r²SCAN with HSE06 band edges gives an O interstitial (O(i)) in cubic indium oxide (Δμ at the growth limit of lowest defect ΔHf) a formation energy with Fermi level in mid gap of 2.86 eV. DD-RSH-CAM gives a Mo dopant on a Ga site (Mo(Ga)) in alpha-gallium nitride (remark: further charges may be stable) a zero phonon line (electron capture at charge +2) of 2.06 eV, a relaxation energy (electron capture at charge +2) of 0.66 eV, a mean phonon energy (electron capture at charge +2) of 88 meV, a lower bound on the Huang Rhys factor (electron capture at charge +2) of 7.5, a classical barrier to nonradiative capture (electron capture at charge +2) of 0.74 eV and an emission peak if radiative (electron capture at charge +2) of 1.40 eV. r2SCAN meta-GGA predicts that a (110)-oriented L12 TaIr3 surface (Pm-3m, #221) (2 Ir termination above TaIr) has a work function of 4.5 eV. r2SCAN meta-GGA gives a (10-10)-oriented La3CoInS7 surface (P63, #173) (S termination above S and La) a moment within spheres of topmost atoms (Co) of 2.45 μB. r2SCAN meta-GGA predicts that a (100)-oriented orthorhombic perovskite calcium hafnium sulfide surface (2 S termination above Ca, from the bulk band edges) has an electron affinity of 4.5 eV. r²SCAN with HSE06 band edges gives a Pd monovacancy (V(Pd)) in palladium selenate (C2/c, #15) (remark: further charges may be stable) a zero phonon line (electron capture at charge -1) of 1.22 eV, a relaxation energy (electron capture at charge -1) of 0.73 eV, a mean phonon energy (electron capture at charge -1) of 40 meV, a lower bound on the Huang Rhys factor (electron capture at charge -1) of 18.5 and a classical barrier to nonradiative capture (electron capture at charge -1) of 0.08 eV. r2SCAN meta-GGA gives a (110)-oriented Sc5NiCu4 surface (P4/mmm, #123) (Sc5NiCu4 termination above Sc5NiCu4) a tensile surface stress averaged over directions of 1.4 N/m. r²SCAN+rVV10 with HSE06 band edges predicts that a Mg dopant on a Sc site (Mg(Sc)) in ScAsS3 (Pnma, #62) has a transition level above valence band (+1/-1) of 0.43 eV and a transition level below conduction band (+1/-1) of 1.16 eV.